Simulation summary

r2SCAN with hybrid band edges predicts that amorphous Al0.7P0.3O1.8 on GaN (remark: a learned potential made the glass; this method failed a lab check: barrier for electrons) has a CBO (barrier for electrons) of 3.316 eV.

r2SCAN+rVV10 with HSE06 band edges predicts that a ZrSiTe contact to 1L SnSe (remark: this method failed a lab check: a barrier's change between two contacts, against spectra) has an electron injection barrier of 1.369 eV and a hole injection barrier of 0.176 eV.

r2SCAN+rVV10 with HSE06 band edges predicts that Fm-3m Pd(111) on R-3m NiCl2(0001) (remark: this method failed a lab check: a barrier's change between two metals on one substrate) has an electron injection barrier of 1.25 eV and a hole injection barrier of 2.98 eV.

r2SCAN+rVV10 with HSE06 band edges predicts that a RuO2(110) contact to 1L GaTe (remark: this method failed a lab check: a barrier's change between two contacts, against spectra) has an electron injection barrier of 1.40 eV and a hole injection barrier of 0.723 eV.

r2SCAN+rVV10 with HSE06 band edges predicts that a film of δ-NbN(100) on rhombohedral Al2O3(01-12) (remark: this method failed a lab check: a barrier's change between two metals on one substrate) has an electron injection barrier of 3.59 eV and a hole injection barrier of 4.60 eV.

r2SCAN+rVV10 with HSE06 band edges gives a film of monoclinic NbSb2(10-1) on cubic ZrO2(111) (remark: this method failed a lab check: a barrier's change between two metals on one substrate) an electron injection barrier of 1.47 eV and a hole injection barrier of 3.53 eV.

r2SCAN+rVV10 with HSE06 band edges gives a film of orthorhombic HfSi2(001) on rhombohedral InGaZnO4(11-20) (remark: this method failed a lab check: a barrier's change between two metals on one substrate) an electron injection barrier of -0.01 eV and a hole injection barrier of 2.99 eV.

r2SCAN with hybrid band edges predicts that the SiGe3/a-Ta0.8Al0.2O2.3 interface (remark: a learned potential made the glass; this method failed its lab check) has a CBO (barrier for electrons) of 1.413 eV and a VBO (barrier for holes) of 3.435 eV.

r2SCAN+rVV10 with HSE06 band edges predicts that a film of α-Pa(101) on monoclinic As2Te3(100) (remark: this method failed a lab check: a barrier's change between two metals on one substrate) has an electron injection barrier of 0.09 eV and a hole injection barrier of 0.57 eV.

r2SCAN with HSE06 band edges predicts that the ZrOs/AlN(0001) interface (remark: this method failed its lab check) has an electron injection barrier of 2.40 eV and a hole injection barrier of 3.20 eV.

r2SCAN+rVV10 with HSE06 band edges predicts that a Cu(100) contact to 1L MoTe2 (remark: this method failed a lab check: a barrier's change between two contacts, against spectra) has an electron injection barrier of 0.542 eV and a hole injection barrier of 0.834 eV.

r2SCAN with HSE06 band edges predicts that Y5Sn3 on 3C-SiC(001) (remark: this method failed its lab check) has an electron injection barrier of 0.45 eV and a hole injection barrier of 1.77 eV.